First-principles data

Q: What does PET-MAD-S 1.6 (machine-learned potential) give for orthorhombic W3MoO12 in #38 (-1.2% axial strain in the [010] direction)?
A: The cell volume per atom is 14.0 Å3/atom.